DFT results

MACE-MPA-0 (machine-learned potential) predicts that a CCrMn2(110) slab in Cmcm (slab thickness = 10.1 Å) has a surface energy σ of 3.11 J/m2.
r2SCAN meta-GGA predicts that Zr substituting for Cu in CuInTe2 in I-42d (1 in 8) (remark: doubtful: the k-mesh, or the interpolation on it, may be too coarse) has a cell parameter a of 6.330 Å and a unit cell dimension c of 12.57 Å.
r2SCAN meta-GGA gives a neutral V_C center (site 2 of 2) in CGe2 in P2_1 (24-atom simulation cell) (remark: doubtful: the result may have an error that comes from the set-up or the analysis) an average outward displacement of the defect's nearest neighbors of -0.092 Å.
r²SCAN+SOC predicts that an Ir(311) slab (slab thickness = 10.4 Å) has an electron work function of 5.30 eV. When Ir (fcc, Fm-3m) is measured, the work function is 5.3 eV (polycrystal).